Q: What does r2SCAN give for LaPd5 (P6/mmm) (+1.5% biaxial strain in the (0001) plane)?
A: The relative change in the (0001) interplanar spacing is -1.381 %.

Task: estimate the PBE+D3(BJ) result for Mo1 S2 Se2 W1 (P-6m2) ((0001) biaxial strain, ε = +1.5%).
Answer: relative change in the (0001) interplanar spacing -0.525 %